| compound | symmetry | theory | imaginary part of the interband dielectric function at 3 eV | imaginary part of the interband dielectric function at 5 eV |
|---|---|---|---|---|
| C2 Pt1 Zr4 | No. 63 | DFT (r2SCAN) | 12 | 11 |